Task: estimate the r²SCAN result for intermetallic La3Ir4Ga2 (C2/m).
Answer: rigidity modulus 27.7 GPa, Young's modulus (Y) 76.9 GPa, Poisson coefficient 0.39, ρ 11.4 g/cm³, hydrostatic bulk modulus 113 GPa and universal anisotropy factor A_U 0.46

Q: What does r²SCAN give for the strontium iridium palladium germanide SrIrPdGe2 (I-4m2)?
A: The mean Bader charge on strontium atoms is 1.42 e, the mean Bader charge on iridium atoms is -0.93 e, the mean Bader charge on palladium atoms is -0.48 e and the mean Bader charge on germanium atoms is 0.00 e.

Task: estimate the r²SCAN result for Ag3AsS4 (I-42m).
Answer: hydrostatic pressure coefficient of the energy gap 30.4 meV/GPa, calculated volume deformation potential of the band gap a_V -1.74 eV, calculated V(∂E_g^dir/∂V) -1.10 eV and hydrostatic bulk modulus 57.2 GPa

Q: What does r2SCAN+rVV10 give for PaHTe2 (R3m)?
A: The conduction-band effective mass is 4.00 mₑ.

Task: estimate the r2SCAN+U+rVV10 result for WTeBr9 (P21/m).
Answer: conduction-band effective mass 4.30 mₑ

Task: estimate the r2SCAN+rVV10 result for the niobium palladium telluride NbPdTe5 (Pnma).
Answer: mean Bader atomic volume of palladium 18.3 Å³, mean Bader atomic volume of niobium 14.7 Å³ and mean Bader atomic volume of tellurium 32.0 Å³

Task: estimate the r²SCAN result for intermetallic Y2Fe3Sn5 (C2/m).
Answer: net magnetic moment μ 0.00 μ_B/atom

Task: estimate the r²SCAN result for Sc6NS5 (C2/m).
Answer: mean Bader charge on scandium atoms 1.64 e, mean Bader charge on nitrogen atoms -2.11 e and mean Bader charge on sulfur atoms -1.55 e

Q: What does r2SCAN+rVV10 give for the cesium gallium sulfide CsGaS3 (P21/c)?
A: The Pugh ratio (K/G) is 1.95, the longitudinal wave velocity is 2.80 km/s, the transverse acoustic velocity is 1.55 km/s, the average sound speed v_avg is 1.72 km/s, the θ_D is 169 K and the minimum lattice thermal conductivity is 0.35 W/m·K.

Task: estimate the HSE06 result for the silver copper manganese chloride AgCuMnCl6 (P-31c).
Answer: calculated direct band gap 0.26 eV

Task: estimate the r2SCAN+U+rVV10 result for the cesium silver chromium chloride CsAgCrCl6 (C2).
Answer: mean Bader charge on cesium atoms 0.90 e, mean Bader charge on silver atoms 0.86 e, mean Bader charge on chromium atoms 1.68 e and mean Bader charge on chlorine atoms -0.57 e

Q: What does r²SCAN give for the yttrium nickel silicide YNi5Si2 (Immm)?
A: The imaginary dielectric function ε_2 (interband only) at 0.5 eV is 70, the imaginary dielectric function ε_2 (interband only) at 0.75 eV is 63, the imaginary dielectric function ε_2 (interband only) at 1 eV is 42, the imaginary dielectric function ε_2 (interband only) at 1.25 eV is 37, the imaginary dielectric function ε_2 (interband only) at 1.5 eV is 29 and the imaginary dielectric function ε_2 (interband only) at 2 eV is 17.

Task: estimate the r²SCAN result for intermetallic Mg3Pt4Ga (I4/mmm).
Answer: bulk modulus B 153 GPa

Q: What does r2SCAN+rVV10 give for Sn4OS3 (Pmn21)?
A: The elastic stiffness C11 is 68.1 GPa, the elastic stiffness C12 is 33.7 GPa, the elastic stiffness C13 is 11.9 GPa, the elastic stiffness C22 is 29.2 GPa, the elastic stiffness C23 is 7.6 GPa and the elastic stiffness C33 is 56.5 GPa.

Task: estimate the r²SCAN result for intermetallic LaPt4Al6 (P-6m2).
Answer: per-atom electron population of the occupied Al(3p) states 2.1 and normalized first moment of the occupied Al 3p projected density of states about E_F -4.01 eV

Q: What does r²SCAN give for BaInF5 (Pmc21)?
A: The mean Bader atomic volume of barium is 23.1 Å³, the mean Bader atomic volume of indium is 10.7 Å³ and the mean Bader atomic volume of fluorine is 13.5 Å³.